First-principles data

With HSE12s, we obtain for a (11$\bar{2}$0)-oriented surface of CrNbCN (R3m, rhombohedral) (6.1 Å slab) (remark: doubtful: it includes the strain energy of another functional's geometry) a surface energy γ of 4.2 J m⁻².

Calculations on a (100)-oriented surface of Ta$_4$Cr intermetallic (I4/m, tetragonal) (7.2 Å slab) with SCAN+rVV10 (remark: doubtful: it includes the strain energy of another functional's geometry) yield a surface energy γ of 3.2 J m⁻².

With EAM (force field), we obtain for a (311)-oriented surface of L12 TiPd$_3$ (5.8 Å slab) a surface energy γ of 1.7 J m⁻².

Calculations on the (101) surface of AgAl8 (I4/mmm) (10.9 Å film) with TM (remark: doubtful: it includes the strain energy of another functional's geometry) yield a surface energy γ of 1.4 J m⁻².

With r2SCAN, we obtain for a (100)-oriented surface of TiTaNb intermetallic (I4mm, tetragonal) (4.9 Å slab) a surface energy γ of 2.1 J m⁻².

With LAK, we obtain for a (110)-oriented surface of zinc-blende BeO (13.4 Å slab) (remark: doubtful: it includes the strain energy of another functional's geometry) a surface energy γ of 1.6 J m⁻².

Calculations on the (110) surface of Ti2MoCu (P4/mmm) (6.7 Å film) with HSE06 (remark: doubtful: it includes the strain energy of another functional's geometry) yield a surface energy γ of 2.2 J m⁻².

Calculations on a (110)-oriented surface of SnAu intermetallic (Pm$\bar{3}$m, cubic) (9.9 Å slab) with HSE06 (remark: doubtful: it includes the strain energy of another functional's geometry) yield a surface energy γ of 0.4 J m⁻².